First-principles data

Within MACE-MPA-0+D3(BJ) (machine-learned potential), BaSrAs₄O₁₂ (P2/m) is found to have an incompressibility of 112 GPa.

ScAlGa₂N₄ (Pm) was studied in PET-OMat-S (machine-learned potential), where its E_form equals -0.99 eV/atom.

In₂GaAlS₆ (R3) was studied in HSE06@PBE, where its theoretical band gap equals 1.89 eV.

LaIrP (I41md) (-0.75% biaxial strain in the (110) plane) was studied in SCAN, where its electronic DOS in a window of about ±0.2 eV centered on the Fermi energy equals 0.640 states/eV per atom.

Within WC, Hf₃SnO₈ (P2/m) (at 3 gigapascals) is found to have a volume per atom of 12.3 A^3/atom.

Within r²SCAN, PbZnSSe (P4/mmm) is found to have a theoretical density of 6.895 g cm⁻³, a mean nearest-neighbor separation of 2.820 Å, a lattice parameter a of 3.988 Å, a c of 5.810 Å and an average distance from the Zn site to its 6 nearest neighbors of 2.848 Å.

Within HSE, a freestanding sheet of tin(IV) oxide (SnO₂) is found to have a CBM depth below vacuum of 5.52 eV.

Within rVV10, PbGeCTe (R3m) is found to have an E_form of 0.70 eV/atom.

Within LDA, Pb₂HfTiO₆ (R3m) is found to have an orientationally averaged effective hole mass (harmonic average) of 0.592 m_e.

LaOH (Fddd) (at 12 gigapascals) was studied in optB88-vdW, where its electron band mass equals 0.52 m_e.

Within PBE+D3(BJ), WMoSe₄ (P6̄m2) (biaxially strained by -1.6% in the (0001) plane) is found to have an orientationally averaged effective hole mass (harmonic average) of 1.006 m_e, a strain energy per atom of 7.645 meV per atom and an avg. in-plane stress (+ = tension) of -3.865 GPa.

Ruddlesden-Popper Sr2SnO4 (I4/mmm) (+1% biaxial strain in the (100) plane) was studied in rigid-ion Morse (force field), where its strain energy per atom equals 2.167 meV per atom and its avg. in-plane stress (+ = tension) equals 2.262 GPa.

rock-salt cadmium(II) telluride was studied in r²SCAN, where its electronic DOS in a window of about ±0.2 eV centered on the Fermi energy equals 0.339 states/eV per atom and its average Fermi velocity equals 5.114 10⁵ m/s.

Sb₂RhCoO₆ (P4mm) was studied in r²SCAN+rVV10, where its electronic DOS in a window of about ±0.2 eV centered on the Fermi energy equals 0.238 states/eV per atom.

Within HSEsol, rutile titanium(IV) oxide (P4₂/mnm) (-1.2% axial strain in the [001] direction) is found to have a theoretical direct band gap of 3.295 eV. When unstrained TiO2 (rutile, P42/mnm) is measured, the smallest direct gap is 3.2 eV.

Within r²SCAN, beta-cobalt monoaluminide (at 6 gigapascals) is found to have a lattice parameter a of 2.795 Å, a theoretical density of 6.536 g cm⁻³, a mean nearest-neighbor separation of 2.420 Å, a shortest Co nearest-neighbour distance of 2.420 Å, a largest Co–ligand distance in the first coordination shell of 2.420 Å and a volume strain εV of -2.794 %. Experiment gives CoAl (β, CsCl type, Pm-3m) at ambient pressure a = 2.864 Å. Experiment gives CoAl (B2, Pm-3m) at ambient pressure a density of 6.14 g/cm³ (from lattice parameters).